DFT results

Be8GeSi2As2Se7 (space group Pmm2) by r2SCAN meta-GGA => lattice contribution to the thermal conductivity at 300 K, maximized over direction (Boltzmann equation, r2SCAN functional) 62.29 W/(m K), r2SCAN gain in phonon thermal conductivity at 300 K with all elements monoisotopic 39.1 %
cubic MgRh2S4 (space group Fd-3m, #227) by r2SCAN meta-GGA => theoretical electronic band gap 1.25 eV
tetragonal LiIn2Pb (space group P4/mmm, #123), (111) surface plane by r2SCAN meta-GGA => WF 3.86 eV
α-Al2O3 (space group R-3c), (01-12) surface by r2SCAN meta-GGA => surface energy per unit area 1.94 J/m^2 [observed: Al2O3 (R-3c): mean surface energy = 1 J/m² (from equilibrium with liquid nickel, sessile drop)]
orthorhombic Lu2Cu2O5 (space group Pna21, #33) by r2SCAN meta-GGA => maximum on-site magnetic moment 0.64 μ_B, magnetisation μ0M 0.00 T, energy by which FM order is favored over the best competing order -1 meV per magnetic atom
Sb12SiO20 (space group I-4), (110) surface by r2SCAN meta-GGA => surface energy per unit area 0.18 J/m^2
tetragonal Ca2Cu3O4Cl2 (space group I4/mmm, #139) by r2SCAN+U => modulus of elasticity in shear 34 GPa, elastic modulus 88 GPa
orthorhombic tin monoarsenide (SnAs) (space group Pnnm, #58) by r2SCAN+rVV10 => D_calc 6.25 g/cm³, E_compound − E_competing phases 57 meV atom⁻¹, E_coh per atom 3.30 eV per atom, DOS at EF 0.22 per eV per atom
tetragonal CdZn3Mn4S8 (space group P-4, #81) by r2SCAN meta-GGA => mean atomic volume 21.1 Å³/atom
orthorhombic Cs3Ag (space group Cmcm, #63) by r2SCAN meta-GGA (remark: the magnetic order is undecided) => maximum on-site magnetic moment 0.04 μ_B, magnetisation μ0M 0.01 T
HfOS (space group P213) by r2SCAN meta-GGA => theoretical electronic band gap 3.29 eV
orthorhombic InSi2P (space group Pmn21, #31) by r2SCAN meta-GGA => high-frequency dielectric constant ε∞ 11.12
SrLa2Ta2O3N4 (space group Cmc21) by rev-vdW-DF2 => D_calc 8.09 g/cm³, E_compound − E_competing phases 35 meV atom⁻¹
triclinic Ga3OCl5 (space group P-1, #2), (010) surface plane by r2SCAN+rVV10 => ionization potential (IP) 7.32 eV
rhombohedral PdBe2 (space group R-3m, #166) by r2SCAN meta-GGA => bulk modulus 172 GPa
SiO2 (space group Pm) by r2SCAN, of the electrons alone, at long wavelengths => Δn 0.002, refractive index n 1.461 [observed: SiO2 (amorphous, fused silica glass): refractive index = 1.458 (at 589 nm); SiO2 (quartz, P3121): size of the birefringence = 0.009 (amethyst quartz)]
tetragonal Cd2(CN2)S (space group P-4m2, #115), wavelength: 389, thickness: 2000, diameter: 50, bias: 3, gap: HSE06, bands: semilocal by HSE06, with r2SCAN's spin-orbit correction => theoretical photodiode Eg 2.65 eV
trigonal LiCu2Bi8Sb (space group P3m1, #156) by r2SCAN+rVV10 => heat of formation 0.00 eV per atom
orthorhombic KAgZn2As2Se6 (space group I222, #23) by r2SCAN meta-GGA => bulk modulus 29 GPa
rhombohedral GaAlF6 (space group R-3, #148), temperature: 300 by Boltzmann equation in PET-MAD, on a structure that the potential relaxed and DFT didn't => relative weight of the Wigner coherence term in κ_lat at 300 K (BTE with an ML interatomic potential) 3.34 %, relative contribution of four-phonon processes to the scattering of heat-carrying modes at 300 K, from the Boltzmann transport equation with a machine-learned potential 5.7 %, phonon mean free path at which the normalized cumulative κL reaches 0.5 (BTE with an MLFF, T = 300 K) 21.5 nm, aa component of the lattice thermal conductivity tensor at 300 K (phonon Boltzmann equation, ML interatomic potential) 10.32 W/(m K), bb component of the lattice thermal conductivity tensor at 300 K (BTE with MLIP force constants) 10.32 W/(m K), c-axis phonon thermal conductivity κph at T = 300 K (Boltzmann transport equation, MLFF) 14.15 W/(m K)
tetragonal Li3MgHf8Zr4N16 (space group I4/mmm, #139) by r2SCAN meta-GGA => modulus of elasticity in shear 187 GPa, elastic modulus 450 GPa
KGaSnP2 (space group P63mc), temperature: 300 by Boltzmann equation in PET-MAD, on a structure that the potential relaxed and DFT didn't => mean phonon thermal conductivity κph at 300 K from the Peierls-Boltzmann equation with a learned interatomic potential 7.06 W/(m K), maximum directional lattice thermal conductivity κ_lat at T = 300 K (BTE with MLIP force constants) 9.38 W/(m K), smallest principal value of the MLIP-based BTE lattice thermal conductivity tensor at 300 K 2.42 W/(m K), max-to-min anisotropy ratio of the phonon thermal conductivity at 300 K from BTE calculations with a machine-learned force field 3.87, mean lattice contribution to the thermal conductivity at 300 K with all elements monoisotopic (Boltzmann equation, machine-learnt potential) 7.37 W/(m K), average phonon linewidth as a percentage of frequency at 300 K from a BTE calculation with a machine learning potential (MLP) 1.16 %
cubic LiBe3Al4B4 (space group P-43m, #215), spin-orbit: if heavy by linear response in r2SCAN => electron-phonon mass enhancement parameter λ 0.23
hexagonal Rb2Ba2O (space group P63/mmc, #194), wavelength: 633, thickness: 10 by r2SCAN, for the best-conducting or the mean polarisation => first plasmon energy Ep (best-conducting or mean polarisation) 3.56 eV